First-principles data

[DFT-PBEsol] SrMgZn2F8 (space group Cmmm): theoretical Eg (direct) = 4.820 eV
[N12-SX] FrPbCO3F (space group P-6m2), (11-20) surface, 13.5 Å film (remark: doubtful: the cells may differ in a second way, such as a distortion that only some of them made, so their differences needn't come from the stated change): theoretical Eg (direct) = 4.869 eV